DFT results

crystal, method, remark, result
a-Fe0.67Ta0.06B0.27, r2SCAN, a learned potential made the glass; this method failed its lab check, lattice component of the thermal conductivity at 300 K 0.73 W/mK
melt-quenched amorphous Si0.58Sr0.19B0.18Al0.05O1.695, r2SCAN with HSE06's shift, a learned potential made the glass, theoretical Tauc-plot optical bandgap 6.834 eV; real part of the refractive index at 633 nm 1.546